First-principles data

SiO2 film on the Si(001) substrate in model 3, Si atom (bonded to 1 H at 1.45 Å, 2 O at 1.64 to 1.65 Å and 1 Si at 2.30 Å; bonded to the added H; 0.5 Å into the amorphous SiO2 from the interface) at a regular Si-Si bond with added 2 H (charge 0; 0.6 Å into the Si from the interface) in a stack by PBEsol ΔSCF on HSE06 geometries (remark: atoms' shifts narrowly missed their lab check; one small model of the interface; atoms move off their sites; a lower structure may be missing; the frozen core made Si's shifts 12% too large in test molecules) → Si 2p BE shift vs. the same atom without the defect 0.28 eV, ΔE_B^initial(Si 2p) vs. the same atom without the defect -0.18 eV, final-state contribution to the Si 2p core-level shift relative to the same atom without the defect 0.46 eV